Compound  Case  Method  Remark  Si–H distance in the transition state, breaking bond [Å]  Absolute value of the transition-state imaginary frequency, frozen slab [cm-1]  net QTAIM charge on the adsorbate in the transition state [e]  ZPE correction to the forward barrier [eV]
surface reaction Si$_3$H$_8$* → SiH$_3$SiH$_2$SiH$_2$* + H* over NiSi(111) (Ni/Si termination) at a Me-amd coverage of 1.9 per nm²  1.54 nm² cell, Me-amd: N,N'-dimethylacetamidinate  rev-vdW-DF2  the layer rearranges into a higher form than its reference, and a lower one may exist; the search may have missed a lower arrangement of the layer; the saddle is mainly another motion than the bond's breaking; a reactant or product has no intact minimum  1.53  41  -0.13  -0.01